Calculated properties

rhombohedral PdNi₃ (R-3m); MACE-MPA-0 (machine-learned potential); softest optical mode frequency at q = 0 (negative if unstable): 86.31 cm-1
rhombohedral BiRuO₃ (R3c); CHGNet 0.3.0 (machine-learned potential) (remark: doubtful: it relaxed to a cell whose proportions differ from the given one's by over 8%); softest optical mode frequency at q = 0 (negative if unstable): 59.86 cm-1
WMoO6 (P4/mmm); MACE-MPA-0 (machine-learned potential); softest optical mode frequency at q = 0 (negative if unstable): -231.8 cm-1
trigonal MgCdSe₂ (P3m1); DFT-PBEsol; softest optical mode frequency at q = 0 (negative if unstable): 42.11 cm-1
trigonal Zn₂SSe (P3m1), +0.75% biaxial strain parallel to (0001); DFT (LDA); softest optical mode frequency at q = 0 (negative if unstable): 61.20 cm-1; mean electronic dielectric constant ε∞: 6.662; mean long-wavelength refractive index: 2.581
WCo (P-6m2), on the lattice of WRu; DFT-PBEsol; softest optical mode frequency at q = 0 (negative if unstable): 122.1 cm-1
orthorhombic Sn₂SSe (Pmn2₁), at a pressure of 2 GPa; rVV10; softest optical mode frequency at q = 0 (negative if unstable): 33.47 cm-1
In2RuFeO6 (R3); MACE-MPA-0 (machine-learned potential); softest optical mode frequency at q = 0 (negative if unstable): 115.0 cm-1
hexagonal zinc thioindate (ZnIn₂S₄) (P6₃mc), uniaxially strained by -2% along [1-100]; PBE+D3(BJ); softest optical mode frequency at q = 0 (negative if unstable): 16.64 cm-1
cubic caesium lead fluoride, -2% biaxial strain parallel to (001); DFT-PBE (remark: doubtful); softest optical mode frequency at q = 0 (negative if unstable): -87.32 cm-1
HgZnSSe (P3m1); DFT-PBE; softest optical mode frequency at q = 0 (negative if unstable): 31.17 cm-1
hexagonal SrTiGa₄ (P6/mmm); PET-OMat-S (machine-learned potential); softest optical mode frequency at q = 0 (negative if unstable): -101.8 cm-1
Sb₂SeTe₂, freestanding sheet; DFT (LDA); softest optical mode frequency at q = 0 (negative if unstable): 51.73 cm-1
tetragonal Na₂AuInP₂ (P-4m2); PET-OMAD-S (machine-learned potential); softest optical mode frequency at q = 0 (negative if unstable): -45.65 cm-1
rhombohedral LiBiO₂ (R-3m); DFT (LDA); softest optical mode frequency at q = 0 (negative if unstable): -162.3 cm-1
SnSiO4 (F-43m); DFT-PBEsol; softest optical mode frequency at q = 0 (negative if unstable): -117.5 cm-1; mean electronic dielectric constant ε∞: 2.234; mean long-wavelength refractive index: 1.495; Δn (ne − no): 0.000
orthorhombic GeWO₅ (Amm2); PET-OMat-S (machine-learned potential); softest optical mode frequency at q = 0 (negative if unstable): 83.19 cm-1
Pb2RuTiO6 (I4/m); SevenNet-0 (machine-learned potential); softest optical mode frequency at q = 0 (negative if unstable): -64.45 cm-1
hexagonal titanium(II) selenide (TiSe) (P6₃/mmc), (0001) biaxial strain, ε∥ = +2.4%, ε⊥ = 0; DFT-PBEsol; softest optical mode frequency at q = 0 (negative if unstable): 164.3 cm-1
YPb3 (Pm-3m), at 10 GPa; PET-OMAD-S (machine-learned potential); softest optical mode frequency at q = 0 (negative if unstable): 90.49 cm-1
GaNbC2 (P63mc); PET-OMAD-S (machine-learned potential); softest optical mode frequency at q = 0 (negative if unstable): 77.69 cm-1
dhcp aluminium, +1% biaxial strain parallel to (0001); EAM (force field); softest optical mode frequency at q = 0 (negative if unstable): 57.51 cm-1
monoclinic HfSSe (P2/m), +1.5% biaxial strain parallel to (100); PET-OMat-S+D3(BJ) (machine-learned potential); softest optical mode frequency at q = 0 (negative if unstable): 58.04 cm-1
rock-salt aluminium nitride, -3% biaxial strain parallel to (001); DFT-PBE; softest optical mode frequency at q = 0 (negative if unstable): 307.5 cm-1
NbSnS₄, freestanding sheet; CHGNet 0.3.0 (machine-learned potential); softest optical mode frequency at q = 0 (negative if unstable): 43.52 cm-1
TaSTe, freestanding sheet, biaxially strained in plane by +2%; DFT-PBE; softest optical mode frequency at q = 0 (negative if unstable): 107.5 cm-1
wurtzite InN (P63mc), +3% biaxial strain in the (0001) plane; PBE+D3; softest optical mode frequency at q = 0 (negative if unstable): 81.44 cm-1
MgGeO3 (I4/mcm); rigid-ion Morse (force field); softest optical mode frequency at q = 0 (negative if unstable): -214.8 cm-1
trigonal Sn₂GeSe₆ (P-31m); r2SCAN+D3(BJ); softest optical mode frequency at q = 0 (negative if unstable): 55.62 cm-1
wurtzite cadmium monoxide; DFT-PBEsol; softest optical mode frequency at q = 0 (negative if unstable): 55.02 cm-1
wurtzite indium monoarsenide (P6₃mc); GFN1-xTB (tight binding); softest optical mode frequency at q = 0 (negative if unstable): 14.98 cm-1
In4GaAlP6 (P3m1); PET-OMAD-S (machine-learned potential); softest optical mode frequency at q = 0 (negative if unstable): 35.64 cm-1